{"formula": "InGaBP3", "sg": "P3m1", "case": "neutral V(B), calculated in a cell of 24 atoms", "xc": "GGA-PBEsol", "mean outward shift of the defect site's first shell of neighbours [Å]": -0.587, "largest shift of a host atom [Å]": 0.587}
{"formula": "CoPd", "sg": "R-3m", "case": "neutral V(Pd), calculated in a cell of 32 atoms", "xc": "GGA-PBEsol", "mean outward shift of the defect site's first shell of neighbours [Å]": -0.059, "largest shift of a host atom [Å]": 0.068}
{"formula": "ordered Ga0.25Al0.75As", "sg": "P2/m", "case": "neutral V(Al) (site 1 of 3), calculated in a cell of 32 atoms", "xc": "GGA-PBE", "mean outward shift of the defect site's first shell of neighbours [Å]": 0.002, "largest shift of a host atom [Å]": 0.176}
{"formula": "HfSiO4", "sg": "Cmmm", "case": "neutral V(Si), calculated in a cell of 24 atoms", "xc": "GGA-PBEsol", "mean outward shift of the defect site's first shell of neighbours [Å]": 0.327, "largest shift of a host atom [Å]": 0.505}
{"formula": "HfZrCN", "sg": "P3m1", "case": "neutral Hf vacancy, 36-atom cell", "xc": "r²SCAN", "mean outward shift of the defect site's first shell of neighbours [Å]": 0.142, "largest shift of a host atom [Å]": 0.172}
{"formula": "ZrTaSe2Te2", "sg": "P2/m", "case": "neutral V(Zr), calculated in a cell of 24 atoms", "xc": "GGA-PBEsol", "mean outward shift of the defect site's first shell of neighbours [Å]": -0.141, "largest shift of a host atom [Å]": 0.232}
{"formula": "MgS", "sg": "P6_3mc", "case": "neutral V(Mg) (site 1 of 4), calculated in a cell of 48 atoms", "xc": "GGA-PBEsol", "mean outward shift of the defect site's first shell of neighbours [Å]": 0.028, "largest shift of a host atom [Å]": 0.077}
{"formula": "chalcopyrite ZnSnP2", "sg": "I-42d", "case": "neutral V(P), calculated in a cell of 32 atoms", "xc": "GGA-PBEsol", "mean outward shift of the defect site's first shell of neighbours [Å]": 0.048, "largest shift of a host atom [Å]": 0.449}
{"formula": "InGaS2", "sg": "Pmn21", "case": "neutral S vacancy (next to 3 In), 32-atom cell", "xc": "GGA-PBEsol", "mean outward shift of the defect site's first shell of neighbours [Å]": -0.275, "largest shift of a host atom [Å]": 0.440}
{"formula": "WMo3S4Se4", "sg": "P3m1", "case": "neutral V(Mo) (site 1 of 3), calculated in a cell of 36 atoms", "xc": "r²SCAN+D3(BJ)", "mean outward shift of the defect site's first shell of neighbours [Å]": 0.038, "largest shift of a host atom [Å]": 0.180}
{"formula": "In2GaAlSb4", "sg": "Pm", "case": "neutral Al(Ga), calculated in a cell of 32 atoms", "xc": "GGA-PBE", "mean outward shift of the defect site's first shell of neighbours [Å]": 0.000, "largest shift of a host atom [Å]": 0.005}
{"formula": "Y2Pd2Pb", "sg": "P4/mbm", "case": "neutral V(Pb), calculated in a cell of 30 atoms", "xc": "r²SCAN", "mean outward shift of the defect site's first shell of neighbours [Å]": -0.011, "largest shift of a host atom [Å]": 0.108}